r2SCAN on r2SCAN+rVV10 geometries predicts that one Cl2 molecule in amorphous TiSi2O6 (remark: not checked against measurements; a learned potential made the glass; for the intact gas, which may also react with the glass; in some cells counted from a lower form of the glass, or a lower path may be missing) has a median percolation barrier for permeation through 5 glass cells, each measured from the free gas of 2.28 eV and an activation energy for diffusion, from the most stable site to the top of the easiest path through the glass (median of 5 cells) of 2.38 eV.